DFT results

GGA-PBEsol run on orthorhombic chromium monoboride, (001) surface, 8.7 Å film finished: surface energy γ = 4.3 J/m²
GGA-PBEsol run on K2BrCl (P4/mmm) finished: calculated largest gap near E_F = 4.647 eV, calculated gap between the highest occupied and lowest unoccupied levels = 4.647 eV